First-principles data

δ-Ni2Si(100) slab in which one Ni atom 0.7 Å below the Ni-terminated surface is replaced by Rh, indices refer to a cell with b < a < c | RPBE on rescaled rev-vdW-DF2 geometries (remark: the same calculation in rev-vdW-DF2 missed its lab check on pure metals) | E_seg (vs. equivalent site 3.8 Å deep, negative when this site is preferred): 0.00 eV
S in place of one Al atom in the top plane of the Al-terminated NiAl(100) surface | rev-vdW-DF2 (remark: this method missed its lab check on pure metals; metastable, as the impurity lies over 1 eV lower away from the site) | E_seg (vs. equivalent site 5.7 Å deep, negative when this site is preferred): -2.30 eV
tantalum (Im-3m, No. 229), La substituting for Ta at the (112) coherent twin boundary, with an in-plane translation away from the ideal structure | RPBE on r2SCAN geometries (remark: not checked against measurements) | segregation energy on the site near the fault that is lowest in r2SCAN but not in this method, negative if bound: -0.111 eV
gallium phosphide (F-43m, No. 216), lithium interstitial at an intrinsic-type stacking fault with (111) fault plane, net charge +1 e | PBEsol on rescaled r2SCAN geometries (VASP) (remark: not checked against measurements; uncertain by about 0.005 eV from the potential step across the fault) | minimum segregation energy over sites in the planar fault, for the side of the polar fault on which the defect has the lower energy, negative if bound to the fault: -0.027 eV | segregation energy (on the site near the fault that is lowest in r2SCAN, but not in this method, negative if bound, from the side of the polar fault on which the guest's energy is lower): -0.011 eV